formula; space group; case; theory; result; lab value
FeSb2; I4/mcm; -; DFT-r2SCAN; "lattice parameter a 6.646 Å; c 5.581 Å; density ρ 8.066 g/cc; mean nearest-neighbour distance 2.842 Å"; FeSb2 (loellingite, Pnnm): density = 8.154 g/cm³ (298 K)
Ag2ZnSnS4 (silver zinc tin sulfide); I-42m; -; DFT-PBEsol; "lattice parameter a 5.473 Å; c 11.88 Å; density ρ 4.928 g/cc; mean nearest-neighbour distance 2.392 Å"; "a = 5.786, c = 10.829 Å (pirquitasite, stannite type); Ag2ZnSnS4 (pirquitasite, I-4): density = 4.822 g/cm³ (calculated from X-ray cell, X-ray diffraction)"
WCoPt; Imm2; +2% uniaxial strain along [010]; DFT-r2SCAN; "lattice parameter a 2.686 Å; lattice constant b 3.777 Å; c 8.102 Å; density ρ 17.69 g/cc; mean nearest-neighbour distance 2.625 Å; minimum first-shell distance around Pt 2.623 Å"; -
Li7O2Cl3; I4/mmm; at 1.5 gigapascals; DFT-r2SCAN; "lattice parameter a 3.790 Å; c 20.22 Å; density ρ 2.136 g/cc; mean nearest-neighbour distance 2.054 Å; minimum first-shell distance around O 1.881 Å; maximum distance from O to its first-shell neighbors 1.916 Å"; -
L10 NiFe; -; +1.5% (110) biaxial strain; DFT-r2SCAN; "lattice parameter a 2.507 Å; c 3.580 Å; density ρ 8.458 g/cc; mean nearest-neighbour distance 2.496 Å; minimum first-shell distance around Ni 2.496 Å; maximum distance from Ni to its first-shell neighbors 2.543 Å"; "unstrained NiFe (tetrataenite, P4/mmm): density = 8.28 g/cm³; unstrained NiFe (tetrataenite, tetraauricupride type, P4/mmm): a = 2.533, c = 3.582 Å (primitive tetragonal cell, Z=1)"
Rb2K2Sr3CaSb4; Fmm2; -; DFT-r2SCAN; "lattice parameter a 11.20 Å; lattice constant b 11.21 Å; c 16.86 Å; density ρ 3.261 g/cc; mean nearest-neighbour distance 3.356 Å"; -
Ge4C; R3m; -; DFT-r2SCAN; "lattice parameter a 3.721 Å; c 46.07 Å; density ρ 5.457 g/cc; mean nearest-neighbour distance 2.183 Å; minimum first-shell distance around Ge 1.988 Å; maximum distance from Ge to its first-shell neighbors 2.451 Å"; -
CaAg2In; I4/mmm; -; DFT-r2SCAN; "lattice parameter a 4.947 Å; c 7.017 Å; density ρ 7.167 g/cc; mean nearest-neighbour distance 3.033 Å; mean Ag–neighbor distance (8 nearest neighbors) 3.033 Å"; -
LiAgCl2; I-42d; -; DFT-r2SCAN; "lattice parameter a 5.793 Å; c 11.07 Å; density ρ 3.321 g/cc; mean nearest-neighbour distance 2.418 Å"; -
LaIn2; Fd-3m; -; DFT-r2SCAN; "lattice parameter a 8.684 Å; density ρ 7.477 g/cc; mean nearest-neighbour distance 3.247 Å"; -
ordered MgS0.5Se0.5; I-42d; -3% (001) biaxial strain; DFT-r2SCAN; "lattice parameter a 5.624 Å; c 12.02 Å; density ρ 2.788 g/cc; mean nearest-neighbour distance 2.468 Å; minimum first-shell distance around Mg 2.442 Å; maximum distance from Mg to its first-shell neighbors 2.545 Å"; -
BiBr3 (bismuth tribromide); C2/m; +0.5% (001) biaxial strain; r2SCAN+rVV10; "lattice parameter a 7.168 Å; lattice constant b 12.41 Å; c 6.811 Å; density ρ 5.244 g/cc; mean nearest-neighbour distance 2.875 Å; minimum first-shell distance around Bi 2.873 Å"; unstrained BiBr3 (P21/c): density = 5720 kg/m³ (298 K)
Ti3Ta3C4Si2; P3m1; -; DFT-r2SCAN; "lattice parameter a 3.120 Å; c 17.71 Å; density ρ 8.793 g/cc; mean nearest-neighbour distance 2.238 Å"; -
Ti3S3Se2Te; R3; +1.2% [0001] uniaxial strain; r2SCAN+D3(BJ); "lattice parameter a 6.059 Å; c 18.45 Å; density ρ 4.462 g/cc; mean nearest-neighbour distance 2.475 Å; minimum first-shell distance around Ti 2.395 Å; maximum distance from Ti to its first-shell neighbors 2.772 Å"; -
BaCuAlSi2; I-4m2; -; DFT-r2SCAN; "lattice parameter a 4.392 Å; c 10.29 Å; density ρ 4.754 g/cc; mean nearest-neighbour distance 2.699 Å"; -
HfSn4S6Se4; P3m1; -; r2SCAN+D3(BJ); "lattice parameter a 3.712 Å; c 30.24 Å; density ρ 5.345 g/cc; mean nearest-neighbour distance 2.612 Å; minimum first-shell distance around Se 2.658 Å; maximum distance from Se to its first-shell neighbors 2.676 Å"; -